We ran HSE06 hybrid DFT on L10 PdZn (remark: not checked against measurements) and found that its product ρλ of resistivity and mean free path (constant mean free path, along a) is 15.0 ×10⁻¹⁶ Ω m², its product ρλ of resistivity and mean free path (constant mean free path, along c) is 7.25 ×10⁻¹⁶ Ω m² and its product ρλ of resistivity and mean free path (constant mean free path, averaged over directions) is 11.1 ×10⁻¹⁶ Ω m².
When HfSb (#63) (r2SCAN-relaxed structure, a < b < c) is calculated with LAK, the product ρλ of resistivity and mean free path (constant mean free path, along a) is 25.3 ×10⁻¹⁶ Ω m², the product ρλ of resistivity and mean free path (constant mean free path, along b) is 31.1 ×10⁻¹⁶ Ω m², the product ρλ of resistivity and mean free path (constant mean free path, along c) is 26.9 ×10⁻¹⁶ Ω m² and the product ρλ of resistivity and mean free path (constant mean free path, from the conductivity's mean over directions) is 27.6 ×10⁻¹⁶ Ω m².
We ran HSE06 hybrid DFT on ZrRhGe (Pnma) (r2SCAN structure, axes b < a < c) and found that its product ρλ of resistivity and mean free path (constant mean free path, along a) is 24.1 ×10⁻¹⁶ Ω m², its product ρλ of resistivity and mean free path (constant mean free path, along b) is 15.5 ×10⁻¹⁶ Ω m², its product ρλ of resistivity and mean free path (constant mean free path, along c) is 15.0 ×10⁻¹⁶ Ω m² and its product ρλ of resistivity and mean free path (constant mean free path, from the conductivity's mean over directions) is 17.4 ×10⁻¹⁶ Ω m².
When cubic ZrP (geometry optimized at the r²SCAN level) is calculated with GGA-PBEsol, the product ρλ of resistivity and mean free path (constant mean free path) is 9.62 ×10⁻¹⁶ Ω m².